Simulation summary

## Sn$_{2}$CdBr$_{6}$ (P$\bar{3}$1m, trigonal)
mBEEF results
remark: doubtful: it includes the strain energy of another functional's geometry
E$_{form}$: -0.9 eV atom⁻¹

## AuPd2NiSn2 (P3m1)
PET-OMat-S (machine-learned potential) results
E$_{form}$: -0.3 eV atom⁻¹

## Cu$_{2}$In$_{3}$Sb$_{2}$ (C2/m, monoclinic)
optPBE-vdW results
remark: doubtful: it includes the strain energy of another functional's geometry
E$_{form}$: 0.1 eV atom⁻¹

## Sc2CuGa3 (P3m1)
r2SCAN meta-GGA results
E$_{form}$: -0.6 eV atom⁻¹

## Ni4In3 (I4/mmm)
SOGGA11 results
E$_{form}$: 0.0 eV atom⁻¹

## K$_{2}$Pd (P6/mmm, hexagonal)
HSE06 hybrid DFT results
E$_{form}$: 0.2 eV atom⁻¹

## BaGaCuS$_{3}$ (Cmcm, orthorhombic)
DFT (PBEsol) results
E$_{form}$: -1.0 eV atom⁻¹

## GeSb2Te4 (I-4m2)
GAM results
E$_{form}$: 0.1 eV atom⁻¹
experiment: GeSb2Te4 (layered tetradymite-like, R-3m): formation enthalpy -79.14 kJ/mol (298 K, silver-saturated, extrapolated from 455-505 K, EMF of galvanic cells)

## TaRh (Pmma, orthorhombic)
DFT-LDA results
remark: doubtful: it includes the strain energy of another functional's geometry
E$_{form}$: -0.5 eV atom⁻¹

## Nb4Se3S5 (Cm), Cm order with 50% unlike pairs
PET-MAD-S 1.6 (machine-learned potential) results
remark: doubtful: it includes the strain energy of another functional's geometry
E$_{form}$: -1.1 eV atom⁻¹

## ordered PbS$_{0.2}$Se$_{0.4}$Te$_{0.4}$ (R$\bar{3}$m, rhombohedral), R$\bar{3}$m ordered phase, 14% dissimilar pairs
MACE-MPA-0 (machine-learned potential) results
E$_{form}$: -0.5 eV atom⁻¹

## CrHfCN (R3m)
DFT (PBEsol) results
remark: not the ground state
E$_{form}$: -0.8 eV atom⁻¹

## TiNi2Zn (P4/mmm)
r²SCAN+rVV10 results
E$_{form}$: -0.4 eV atom⁻¹

## AsOFCl2 (P21/c)
r²SCAN+D3(BJ) results
E$_{form}$: -1.1 eV atom⁻¹

## Sn$_{2}$ZnO$_{3}$ (P2$_{1}$/m, monoclinic)
r²SCAN+rVV10 results
E$_{form}$: -1.4 eV atom⁻¹

## SrRh2SiGe (Fmm2), Fmm2 order
SG4 results
remark: doubtful: it includes the strain energy of another functional's geometry
E$_{form}$: -0.9 eV atom⁻¹

## MnGeO$_{2}$ (Cmc2$_{1}$, orthorhombic)
rev-vdW-DF2 results
E$_{form}$: -1.3 eV atom⁻¹

## ordered Cd$_{0.4}$Zn$_{0.6}$Se$_{0.6}$Te$_{0.4}$ (R3m, rhombohedral)
r2SCAN meta-GGA results
E$_{form}$: -0.7 eV atom⁻¹

## Y8AlSb3Te4 (R-3m)
MACE-MPA-0 (machine-learned potential) results
E$_{form}$: -1.2 eV atom⁻¹

## Ag$_{4}$Sn (R$\bar{3}$m, rhombohedral)
r2SCAN meta-GGA results
E$_{form}$: 0.1 eV atom⁻¹

## Cu$_{4}$In$_{3}$Sn$_{3}$ (P3m1, trigonal)
r2SCAN meta-GGA results
E$_{form}$: 0.0 eV atom⁻¹

## PdV$_{2}$Se$_{6}$ (C2/m, monoclinic)
rev-vdW-DF2 results
E$_{form}$: -0.6 eV atom⁻¹

## BiInO3 (Pcca)
HSE06 hybrid DFT results
E$_{form}$: -1.4 eV atom⁻¹

## Ge$_{6}$SSe$_{3}$Te$_{2}$ (P3m1, trigonal)
DFT-LDA results
remark: doubtful: it includes the strain energy of another functional's geometry
E$_{form}$: -0.2 eV atom⁻¹